Calculated properties

[r2SCAN+rVV10] trigonal W₂MoVTe₈ (No. 156), neutral vanadium-on-W antisite (site 1 of 2), relative to the pure elements, supercell of 36 atoms: formation energy E_f = -0.62 eV
[BEEF-vdW] BaMnS2O8 (P321), neutral O vacancy (3-fold site), 36-atom cell, from the pure elements (remark: doubtful: it includes the strain energy of another functional's geometry): formation energy E_f = 2.34 eV
[LDA] orthorhombic BiAlO₃(001) slab (No. 54), 4.9 Å slab (remark: doubtful: it includes the strain energy of another functional's geometry): surface energy σ = 1.13 J m⁻²
[AM05] Ga5AlN6 (Pm), neutral Ga vacancy (site 5 of 5), 24-atom cell, from the pure elements (remark: doubtful: it includes the strain energy of another functional's geometry): formation energy E_f = 7.44 eV
[rev-vdW-DF2] monoclinic InGaAl₄Se₆ (No. 8): formation energy = -0.65 eV per atom
[LAK] orthorhombic HfW₂TiO₈ (No. 35), neutral H at an interstitial site (Hᵢ), 24-atom supercell: average DOS within approximately ±0.4 eV of the Fermi level = 0.293 states/eV per atom
[HSE06] orthorhombic MgAl₂O₄ (No. 63), Ni on the Al site (Ni_Al), 1 in every 20 substituted: substitution energy = 5.25 eV
[r2SCAN] monoclinic In₃PSb₂(010) slab (No. 8), 20.1 Å slab: CBM depth below vacuum = 4.19 eV
[optB88-vdW] NaYIn2I6 (R3), neutral I vacancy (site 1 of 2), 30-atom cell, from the pure elements (remark: doubtful: it includes the strain energy of another functional's geometry): formation energy E_f = 3.64 eV
[r2SCAN] orthorhombic ScAsTe (No. 62): cell volume per atom = 22.6 A^3/atom
[HSE06] cubic perovskite CsVF₃, neutral F-site vacancy (v_F), 40-atom supercell: calculated largest eigenvalue gap in the neighborhood of the Fermi level = 1.750 eV, calculated HOMO-LUMO gap = 1.750 eV, net spin magnetic moment per cell = 1 μ_B, highest spin magnetic moment among all atomic sites = 2.610 μ_B
[HSE06] tetragonal YAu₂Al₄Si (No. 129), neutral Al-on-Au antisite (Al_Au) (8-fold site), relative to the pure elements, supercell of 32 atoms (remark: doubtful: it includes the strain energy of another functional's geometry): formation energy E_f = 2.53 eV
[HSE06] orthorhombic Zn₂SnSiN₄ (No. 31), Ga on the Si site (Ga_Si), 1 in every 4 substituted (remark: doubtful: it includes the strain energy of another functional's geometry): substitution energy = 4.40 eV
[PBEsol] rhombohedral KVS₂O₈ (No. 148), F on the O site (F_O) (4-fold site), 1 in every 32 substituted: net spin magnetic moment per cell = 9 μ_B, highest spin magnetic moment among all atomic sites = 1.822 μ_B
[r2SCAN] rhombohedral Hf₃Ru₄Al (No. 166), Zr on the Hf site (Zr_Hf) (14-fold site), 1 in every 12 substituted: unit cell dimension a = 4.494 Å, unit cell dimension c = 21.97 Å, average nearest-neighbor distance at the 14-coordinate dopant site = 2.940 Å, change in average atomic volume = 0.180 %
[PBEsol] Y4ZnGa3 (Pmm2): average DOS within approximately ±0.4 eV of the Fermi level = 0.984 states/eV per atom
[HSEsol] monoclinic Pt₅In (No. 12): calculated bandgap = 0.00 eV
[r2SCAN] rhombohedral MnCo₄Te₆ (No. 148) (remark: not the ground state; doubtful): G_Hill = 32.35 GPa, Hill Young's modulus EH = 84.89 GPa, elastic constant C11 = 123.2 GPa, elastic constant C12 = 41.04 GPa, elastic constant C13 = 63.46 GPa, elastic constant C33 = 95.07 GPa
[r2SCAN] tetragonal Hf₅MoFe₄(110) slab (No. 123), 8.8 Å slab: average distance from each atom to its closest neighbor = 2.697 Å, film thickness (nucleus to nucleus) = 6.875 Å, shortest nearest-neighbor distance = 2.673 Å
[HSEsol] AuCu₂Sn₄, (0001) film, thickness ≈ 9 Å, indices referred to the ordered cell, Bi substituted for the outermost Sn: average DOS within approximately ±0.2 eV of the Fermi level = 0.436 states/eV per atom
[v2-sregTM] rhombohedral Hf₂TaSe₆ (No. 148), sheet, 4L: workfunction = 5.03 eV
[r2SCAN] La8P3Se5 (R-3m): unit cell dimension a = 8.594 Å, unit cell dimension c = 21.22 Å
[PBEsol] orthorhombic Pd₃S (No. 63), P on the S site (P_S), 1 in every 8 substituted: average DOS within approximately ±0.4 eV of the Fermi level = 0.566 states/eV per atom
[r2SCAN+SOC] tetragonal AgZn₂GaO₄ (No. 121), neutral Zn-site vacancy (V_Zn), relative to the pure elements, supercell of 32 atoms (remark: doubtful: it includes the strain energy of another functional's geometry): formation energy E_f = 5.00 eV
[HSE06] CaCuP2, (100) film, about 10 Å thick (on the ordered crystal's own axes), with La for the outermost Ca: workfunction = 4.08 eV
[GFN1-xTB (tight binding)] Bi4STe5 (Cm): cell volume per atom = 28.8 A^3/atom
[SOGGA] VRh2Ga (I4/mmm): total magnetic moment per atom = 0.10 μ_B/atom
[HSE06] cubic NpB₁₂ (No. 225), C on the B site (C_B), with 8.33% carbon: average DOS within approximately ±0.4 eV of the Fermi level = 0.104 states/eV per atom, spin polarization near the Fermi level = -15.40 %, net spin magnetic moment per cell = 3.834 μ_B, highest spin magnetic moment among all atomic sites = 3.165 μ_B
[r2SCAN] rhombohedral ScPt₃Ga₃ (No. 148), neutral Sc-site vacancy (V_Sc), relative to the pure elements, supercell of 28 atoms: formation energy E_f = 3.16 eV
[DSH] rhombohedral GeSi₁₃ (No. 146), neutral interstitial Si (Siᵢ), 28-atom supercell: calculated HOMO-LUMO gap = 0.052 eV
[LDA] rhombohedral Ba₂AgSi(112̄0) slab (No. 160), 6.8 Å slab (remark: doubtful: it includes the strain energy of another functional's geometry): surface energy σ = 0.72 J m⁻²
[optB86b-vdW] CuAl2-type Fe₂B: calculated bandgap = 0.00 eV [measured: band gap = 0 eV (a metal, no gap)]